We ran r2SCAN+rVV10 on a freestanding (011)-oriented Hf₀.₅Zr₀.₅O₂ thin film 8 cation layers thick, cut from the ferroelectric orthorhombic Pca2_1 phase (polar axis c, Hf and Zr in alternate planes, at +1.5% biaxial strain, with 1 × (OH⁻ added on the positive face and H⁺ added on the negative face) per 39 Å² cell) (remark: not checked against measurements; sensitive to the arrangement of H) and found that its vacuum level difference between the polar faces (positive minus negative) is 1.45 eV. We ran HSE06 on r2SCAN+rVV10 geometries on a freestanding (001)-oriented ZrO₂ thin film 4 cation layers thick, cut from the ferroelectric orthorhombic Pca2_1 phase (polar axis: c, cell area: 27 Å², adsorbed H₂O: 2 per face, H⁺ moved from positive to negative face: 1) (remark: not checked against measurements; sensitive to the arrangement of H) and found that its vacuum level difference between the polar faces (positive minus negative) is 0.47 eV.